Q: What does r2SCAN+rVV10 give for the reaction Si-O + CH3OH → Si-OCH3 + H-O of one molecule with one Si-O bond in BPSG dielectric containing three boron and two phosphorus atoms per 14 silicon atoms (represented by Si28B6P4O75) (at one 1.66 Å bond picked for a low transition state, with the attacked Si bonded to 4 O, and the leaving O to 1 P and 1 Si at an angle of 123° to the bond, with the molecule beside it, before it reacts) (remark: the glass is a bond-switching model; other bonds change too)?
A: The net atomic charge on the attacked Si (Bader) is 3.26 e, the q_Bader(leaving O) is -1.59 e, the net Bader charge on the reacting molecule's O is -1.21 e and the QTAIM charge of the transferred H atom is 0.65 e.

Q: What does r2SCAN+rVV10 give for the reaction Si-C + CH3OH → Si-OCH3 + H-C of one molecule with one Si-C bond in amorphous SiBCN with 8 at.% H (Si28B24N54C8H10 model) (at one 1.82 Å bond picked for a low transition state, with the attacked Si bonded to 3 N and 1 C, and the leaving C to 1 B and 2 Si at angles of 106° and 133° to the bond, at the transition state) (remark: the glass is a bond-switching model; other bonds change too; the attacked bond doesn't fully break)?
A: The net atomic charge on the attacked Si (Bader) is 3.06 e, the q_Bader(leaving C) is -2.44 e, the net Bader charge on the reacting molecule's O is -1.22 e and the QTAIM charge of the transferred H atom is 0.43 e.

Task: estimate the r2SCAN+rVV10 result for the reaction Si-O + HBr → Si-Br + H-O of one molecule with one Si-O bond in amorphous HfSiO4 (at one 1.6 Å bond picked for a low transition state and for a low product, with the attacked Si bonded to 4 O, and the leaving O to 2 Si at an angle of 130° to the bond, at the transition state) (remark: a learned potential made the glass; other bonds change too; the highest of 2 saddles; the attacked bond doesn't fully break; a higher saddle may lie on the way).
Answer: net atomic charge on the attacked Si (Bader) 3.24 e, q_Bader(leaving O) -1.60 e, net Bader charge on the reacting molecule's Br -0.29 e and QTAIM charge of the transferred H atom 0.30 e

Task: estimate the r2SCAN+rVV10 result for the reaction Si-O + NH3 → Si-NH2 + H-O of one molecule with one Si-O bond in compacted amorphous SiO2 (at one 1.65 Å bond picked for a low transition state, with the attacked Si bonded to 4 O, and the leaving O to 2 Si at an angle of 123° to the bond, in the product) (remark: the glass is a bond-switching model).
Answer: net atomic charge on the attacked Si (Bader) 3.23 e, q_Bader(leaving O) -1.51 e, net Bader charge on the reacting molecule's N -1.62 e and QTAIM charge of the transferred H atom 0.68 e

Q: What does r2SCAN+rVV10 give for the reaction Si-H + HCl → Si-Cl + H2 of one molecule with one Si-H bond in amorphous silicon nitride with excess silicon and 13 at.% incorporated H (SiN:H, simulated as Si52N56H16) (at one 1.48 Å bond picked as typical, with the attacked Si bonded to 1 H and 3 N, and the leaving H to 1 Si, in the product) (remark: the glass is a bond-switching model)?
A: The net atomic charge on the attacked Si (Bader) is 3.06 e and the net Bader charge on the reacting molecule's Cl is -0.76 e.